Simulation summary

crystal & space group & system & functional & remark & γ_surf [J m⁻²] \\
\hline
MnP-type tungsten phosphide(001) slab & Pnma, No. 62 & 9.3 Å film & PET-OMat-S (machine-learned potential) & - & 2.00 \\
orthorhombic nickel germanide(100) slab & Pnma, No. 62 & 5.3 Å film & r2SCAN & doubtful: it includes the strain energy of another functional's geometry & 1.77 \\
zinc-blende indium antimonide(110) slab & F-43m, No. 216 & 13.8 Å film & PBEsol & - & 0.45 \\
PdNiSi2 & P21/m & (010) surface, 8.4 Å film & r2SCAN & doubtful: it includes the strain energy of another functional's geometry & 1.75 \\
C2SiW(10-10) slab & P63mc, No. 186 & 10.8 Å film & PET-MAD-S 1.6 (machine-learned potential) & - & 1.95 \\
Cd2Th(11-20) slab & P6/mmm, No. 191 & 12.6 Å film & PBEsol & - & 1.13 \\
PbS2Zn(010) slab & Cm, No. 8 & 7.5 Å film & PBE & doubtful: it includes the strain energy of another functional's geometry & -0.04 \\
Cd2ZnTe3 & P3m1 & (11-20) surface, 4.6 Å film & PET-MAD-S 1.6+D3(BJ) (machine-learned potential) & - & 0.34 \\
Cd4S3Se2Zn(100) slab & Imm2, No. 44 & 6.2 Å film & optB86b-vdW & doubtful: it includes the strain energy of another functional's geometry & 0.51 \\
Ge2Si2TiV(100) slab & C2, No. 5 & 4.2 Å film & r2SCAN & doubtful: it includes the strain energy of another functional's geometry & 1.42 \\
ordered Al0.25Ga0.75As(010) slab & Cm, No. 8 & 7.9 Å film & PET-MAD-S 1.6 (machine-learned potential) & - & 0.65 \\
BiSbSe4Tl2(010) slab & C2/m, No. 12 & 4.2 Å film & PBEsol & - & 0.24 \\
Y2Ni2Ge & Immm & (100) surface, 8.2 Å film & r2SCAN & - & 1.42 \\
ordered Cd0.5Hg0.5Se(110) slab & Pmn21, No. 31 & 11.4 Å film & Stillinger-Weber (force field) & - & 0.57 \\
CNb2S(010) slab & Imm2, No. 44 & 4.8 Å film & BLYP & doubtful: it includes the strain energy of another functional's geometry & 1.85 \\
B2 CoFe(110) slab & - & 12.1 Å film & LDA (VWN) & doubtful: it includes the strain energy of another functional's geometry & 2.79 \\
ordered W0.5Mo0.5N(100) slab & Imm2, No. 44 & 4.3 Å film & PET-OMAD-S (machine-learned potential) & - & 2.28 \\
IrPd & P4/mmm & (110) surface, 5.8 Å film & PBE & - & 2.10 \\
monoclinic copper germanium sulfide(010) slab & - & 11.3 Å film & PBE & - & 0.37 \\
C2CrNb(11-20) slab & P-6m2, No. 187 & 7.3 Å film & r2SCAN & doubtful & 2.80 \\
N5Sc3Y2(110) slab & I4/mmm, No. 139 & 9.4 Å film & PBE & - & 0.91 \\
D022 NbPd3 & I4/mmm & (100) surface, 5.9 Å film & r2SCAN & doubtful: it includes the strain energy of another functional's geometry & 2.26 \\
ordered Sr0.5Ca0.5Br2(11-20) slab & R-3m, No. 166 & 5.2 Å film & RPBE & doubtful: it includes the strain energy of another functional's geometry & 0.04 \\
Al3NP2(11-20) slab & P3m1, No. 156 & 5.4 Å film & MACE-MPA-0+D3(BJ) (machine-learned potential) & - & 0.96 \\
Na2OSe(110) slab & P4/mmm, No. 123 & 6.2 Å film & PBE & - & 0.28 \\
orthorhombic molybdenum digermanide(100) slab & - & 12.6 Å film & PET-MAD-S 1.6 (machine-learned potential) & - & 1.72 \\
TaO2 & I41/amd & (110) surface, 5.7 Å film & MACE-MPA-0 (machine-learned potential) & - & 1.48 \\
ordered AlP0.4As0.6(010) slab & Cm, No. 8 & 7.9 Å film & PET-OMAD-S (machine-learned potential) & - & 0.86 \\
AlAs2In2Sb(11-20) slab & P3m1, No. 156 & 8.7 Å film & MACE-MPA-0 (machine-learned potential) & - & 0.46 \\
Br2Na4O(001) slab & I4/mmm, No. 139 & 21.8 Å film & LDA & - & 0.22 \\
ordered Hf0.5Ti0.5Se2(110) slab & I41/amd, No. 141 & 12.5 Å film & PBEsol & - & 0.23 \\
chalcopyrite magnesium germanium arsenide(110) slab & - & 6.3 Å film & r2SCAN & doubtful: it includes the strain energy of another functional's geometry & 0.70 \\